Compound; System; Theory; Remark; Transition level above valence band of In0.5Ga0.5As (-1/-3) [eV]; Transition level below conduction band of In0.5Ga0.5As (-1/-3) [eV]; Transition level above valence band of amorphous Al2O3 (-1/-3) [eV]; Transition level below conduction band of amorphous Al2O3 (-1/-3) [eV]
As vacancy near the interface of Al₂O₃ on an As-terminated In₀.₅Ga₀.₅As(001) surface; depth 6.8 Å into In₀.₅Ga₀.₅As from interface 1 (top As-terminated In₀.₅Ga₀.₅As(001)/Al₂O₃ interface), bonded to 2 Ga and 2 In; HSE06 hybrid DFT; "one site in one model; one charge is only metastable; the defect moves or rebonds away from this site; not converged with the cell's size; this method missed its lab check"; 0.91; -0.39; 4.97; 0.46